Simulation summary

LiLaZn4Ge4 [P4mm] by r²SCAN (remark: doubtful: it includes the strain energy of another functional's geometry) => formation enthalpy -0.3 eV atom⁻¹
AsGaP₂S₆ [#146] by LDA => formation enthalpy -0.3 eV atom⁻¹
AuCu₃O₁₂V₄ [#148] by PBE+U => formation enthalpy -1.7 eV atom⁻¹
ordered In₀.₅Ga₀.₅S [#160] by r2SCAN+rVV10 (remark: doubtful: it includes the strain energy of another functional's geometry) => formation enthalpy -0.7 eV atom⁻¹
As₃GaInSc [#156] by SevenNet-0 (machine-learned potential) => formation enthalpy -0.5 eV atom⁻¹
O₆Pb₂SnZr [#25] by SevenNet-0 (machine-learned potential) => formation enthalpy -2.0 eV atom⁻¹
BiFeLaO₆Sc [#146] by PBEsol => formation enthalpy -2.4 eV atom⁻¹
In₃O₆Sc [#146] by PBE => formation enthalpy -2.0 eV atom⁻¹
N₂WZr [#164] by r²SCAN => formation enthalpy -0.9 eV atom⁻¹
CoH₂O₂ [#164] by PBE+D2 (remark: doubtful: it includes the strain energy of another functional's geometry) => formation enthalpy -0.8 eV atom⁻¹; vs observed: formation enthalpy = -539.7 kJ/mol (pink, 298.15 K)
Sb3AgSn [Cm] by PBE => formation enthalpy 0.2 eV atom⁻¹
FeLiNO₄ [#62] by LDA (remark: not the ground state) => formation enthalpy -1.2 eV atom⁻¹
AgAuMgSn [#216] by revPBE+D3(BJ) => formation enthalpy -0.3 eV atom⁻¹
Li3Nb2Ir3B [R3m] by PBEsol => formation enthalpy -0.1 eV atom⁻¹
ordered MoS₁.₅Se₀.₅ [#44] by rev-vdW-DF2 => formation enthalpy -0.9 eV atom⁻¹
ZrSi3C2Ge2 [P3m1] by rVV10 => formation enthalpy 0.2 eV atom⁻¹